Calculated properties

Task: estimate the LAK result for hexagonal lithium platinum boride (LiPt₃B) [P6̄2m] (r2SCAN-relaxed structure).
Answer: ρ₀λ product along a (constant mean free path approximation) 27.4 ×10⁻¹⁶ Ω m², ρ₀λ product along c (constant mean free path approximation) 6.36 ×10⁻¹⁶ Ω m² and ρλ (constant λ, from direction-averaged σ) 13.0 ×10⁻¹⁶ Ω m²

Q: What does LAK give for NaTl-type LiGa (r2SCAN-relaxed structure)?
A: The ρ₀ × λ, isotropic constant electron mean free path is 64.3 ×10⁻¹⁶ Ω m².

Q: What does r²SCAN give for hexagonal magnesium rhodium phosphide (MgRh₆P₄) [P6̄m2] (r2SCAN-relaxed structure)?
A: The ρ₀λ product along a (constant mean free path approximation) is 24.1 ×10⁻¹⁶ Ω m², the ρ₀λ product along c (constant mean free path approximation) is 23.1 ×10⁻¹⁶ Ω m² and the ρλ (constant λ, from direction-averaged σ) is 23.8 ×10⁻¹⁶ Ω m².

Task: estimate the GGA-PBEsol result for hexagonal Al₅W intermetallic [P6₃22] (remark: not checked against measurements).
Answer: ρ₀λ product along a (constant mean free path approximation) 22.7 ×10⁻¹⁶ Ω m², ρ₀λ product along c (constant mean free path approximation) 30.0 ×10⁻¹⁶ Ω m² and direction-averaged ρ₀λ product (constant mean free path approximation) 24.7 ×10⁻¹⁶ Ω m²

Task: estimate the r²SCAN result for orthorhombic scandium platinum phosphide (ScPtP) [Pnma] (crystal structure from r2SCAN, cell edges b, a, c in order of increasing length) (remark: its Fermi surface is small, so slight doping could change this greatly).
Answer: ρ₀λ product along a (constant mean free path approximation) 182 ×10⁻¹⁶ Ω m², (ρ₀λ)_b, constant mean free path 122 ×10⁻¹⁶ Ω m², ρ₀λ product along c (constant mean free path approximation) 178 ×10⁻¹⁶ Ω m² and ρλ (constant λ, from direction-averaged σ) 155 ×10⁻¹⁶ Ω m²

Task: estimate the GGA-PBEsol result for hexagonal BaZnSn intermetallic [P6₃/mmc] (r2SCAN-relaxed structure).
Answer: ρ₀λ product along a (constant mean free path approximation) 54.7 ×10⁻¹⁶ Ω m², ρ₀λ product along c (constant mean free path approximation) 139 ×10⁻¹⁶ Ω m² and ρλ (constant λ, from direction-averaged σ) 68.6 ×10⁻¹⁶ Ω m²

Task: estimate the GGA-PBEsol result for LaOs4Sb12 [Im-3] (r2SCAN structure).
Answer: ρ₀ × λ, isotropic constant electron mean free path 34.4 ×10⁻¹⁶ Ω m²

Task: estimate the LAK result for cubic LiRhIn₂ intermetallic [Fm3̄m] (remark: not checked against measurements).
Answer: ρ₀ × λ, isotropic constant electron mean free path 9.50 ×10⁻¹⁶ Ω m²

Task: estimate the LAK result for orthorhombic Pd₂Zn intermetallic [Pnma] (crystal structure from r2SCAN, cell edges b, a, c in order of increasing length).
Answer: ρ₀λ product along a (constant mean free path approximation) 14.4 ×10⁻¹⁶ Ω m², (ρ₀λ)_b, constant mean free path 25.7 ×10⁻¹⁶ Ω m², ρ₀λ product along c (constant mean free path approximation) 15.4 ×10⁻¹⁶ Ω m² and ρλ (constant λ, from direction-averaged σ) 17.3 ×10⁻¹⁶ Ω m²

Q: What does GGA-PBEsol give for orthorhombic lithium lanthanum germanide (Li₄La₃Ge₄) [Immm] (r²SCAN geometry, a < b < c setting)?
A: The ρ₀λ product along a (constant mean free path approximation) is 24.0 ×10⁻¹⁶ Ω m², the (ρ₀λ)_b, constant mean free path is 54.1 ×10⁻¹⁶ Ω m², the ρ₀λ product along c (constant mean free path approximation) is 39.4 ×10⁻¹⁶ Ω m² and the ρλ (constant λ, from direction-averaged σ) is 35.1 ×10⁻¹⁶ Ω m².

Q: What does LAK give for orthorhombic Li₄Ba₃Bi₄ intermetallic [Immm] (r²SCAN geometry, a < b < c setting) (remark: without dispersion, so weakly bound layers or chains may lie too far apart)?
A: The ρ₀λ product along a (constant mean free path approximation) is 125 ×10⁻¹⁶ Ω m², the (ρ₀λ)_b, constant mean free path is 62.1 ×10⁻¹⁶ Ω m², the ρ₀λ product along c (constant mean free path approximation) is 567 ×10⁻¹⁶ Ω m² and the ρλ (constant λ, from direction-averaged σ) is 116 ×10⁻¹⁶ Ω m².

Task: estimate the GGA-PBEsol result for vulcanite CuTe [Pmmn] (r2SCAN structure, axes a < b < c) (remark: without dispersion, so weakly bound layers or chains may lie too far apart; the lattice has imaginary phonons at 295 K in one or more functionals).
Answer: ρ₀λ product along a (constant mean free path approximation) 9.21 ×10⁻¹⁶ Ω m², (ρ₀λ)_b, constant mean free path 13.3 ×10⁻¹⁶ Ω m², ρ₀λ product along c (constant mean free path approximation) 546 ×10⁻¹⁶ Ω m² and ρλ (constant λ, from direction-averaged σ) 16.1 ×10⁻¹⁶ Ω m²

Task: estimate the LAK result for orthorhombic LaPt intermetallic [Cmcm] (r²SCAN geometry, a < c < b setting).
Answer: ρ₀λ product along a (constant mean free path approximation) 11.3 ×10⁻¹⁶ Ω m², (ρ₀λ)_b, constant mean free path 15.3 ×10⁻¹⁶ Ω m², ρ₀λ product along c (constant mean free path approximation) 8.56 ×10⁻¹⁶ Ω m² and ρλ (constant λ, from direction-averaged σ) 11.1 ×10⁻¹⁶ Ω m²

Q: What does LAK give for tetragonal strontium rhodium phosphide (SrRh₂P₂) [I4/mmm] (r2SCAN-relaxed structure)?
A: The ρ₀λ product along a (constant mean free path approximation) is 12.3 ×10⁻¹⁶ Ω m², the ρ₀λ product along c (constant mean free path approximation) is 19.3 ×10⁻¹⁶ Ω m² and the ρλ (constant λ, from direction-averaged σ) is 14.0 ×10⁻¹⁶ Ω m².

Task: estimate the r²SCAN + SOC result for orthorhombic yttrium iridium germanide (Y₂Ir₃Ge₅) [Ibam] (r²SCAN geometry, c < a < b setting).
Answer: ρ₀λ product along a (constant mean free path approximation) 35.6 ×10⁻¹⁶ Ω m², (ρ₀λ)_b, constant mean free path 37.0 ×10⁻¹⁶ Ω m², ρ₀λ product along c (constant mean free path approximation) 38.9 ×10⁻¹⁶ Ω m² and ρλ (constant λ, from direction-averaged σ) 37.1 ×10⁻¹⁶ Ω m²

Q: What does TASK give for cubic V (vanadium) [Im3̄m] (remark: not checked against measurements)?
A: The ρ₀ × λ, isotropic constant electron mean free path is 3.58 ×10⁻¹⁶ Ω m².